Simulation summary

With SCAN, we obtain for a sheet of MoW2S6 (Cm) (1 layer) a hole conductivity effective mass (directional harmonic mean) of 0.528 m_e.

Calculations on Cl_N (next to 1 Ti and 5 Zr) in ordered Hf0.2Zr0.4Ti0.4N (I4/mmm) (doped with 10% chlorine) with GGA-PBE yield an average distance from the dopant site to its 6 nearest neighbors of 3.047 Å and a relative change in volume per atom of 18.51 %.